- MnAsSe4 (P-1): MGGAC density of states within about 0.4 eV of the Fermi level 0.261 states/eV per atom, spin polarisation near the Fermi level 6.95 %, largest spin moment on one atom 3.236 μB
- tetragonal GeTe₂ (I4/mcm): r²SCAN (remark: doubtful) density of states within about 0.4 eV of the Fermi level 0.235 states/eV per atom
- monoclinic AgIn₂NiBiSb (C2): r²SCAN density of states within about 0.4 eV of the Fermi level 0.449 states/eV per atom, highest zone-centre vibration of the computed cell 151.1 cm⁻¹, energy of mixing from AgIn2NiBi2 and AgIn2NiSb2 in the F222 structure -3.437 meV/atom
- orthorhombic B19 TiNi: HSE density of states within about 0.4 eV of the Fermi level 0.505 states/eV per atom
- LaHfGe (Fmmm): HSE12s density of states within about 0.4 eV of the Fermi level 1.010 states/eV per atom
- tetragonal AuNiSn₄ (P4/mmm): AM05 density of states within about 0.4 eV of the Fermi level 0.447 states/eV per atom
- orthorhombic La₆Cu₃Ni (Amm2): GGA-PBEsol density of states within about 0.4 eV of the Fermi level 1.109 states/eV per atom, highest zone-centre vibration of the computed cell 126.5 cm⁻¹
- trigonal ordered PdTe₀.₇₅Se₁.₂₅ (P3m1): r²SCAN+SOC density of states within about 0.4 eV of the Fermi level 0.416 states/eV per atom, energy of mixing from PdTe2 and PdSe2 in the P-3m1 structure 2.121 meV/atom
- monoclinic Sn₅SiP₆ (Cm): rVV10 (remark: doubtful: it relaxed to a cell whose proportions differ from the given one's by over 8%) density of states within about 0.4 eV of the Fermi level 0.116 states/eV per atom, highest zone-centre vibration of the computed cell 399.8 cm⁻¹, energy of mixing from SiP and SnP in the R3m structure 20.36 meV/atom
- orthorhombic Ta₂PdSi₂ (Immm): optB88-vdW density of states within about 0.4 eV of the Fermi level 0.314 states/eV per atom
- orthorhombic WPd₃ (Fmmm): vdW-DF3-opt1 density of states within about 0.4 eV of the Fermi level 0.659 states/eV per atom
- La3ScS4 (Pm-3m): r²SCAN-L density of states within about 0.4 eV of the Fermi level 0.654 states/eV per atom, energy of mixing from ScS and LaS in the Fm-3m structure 113.4 meV/atom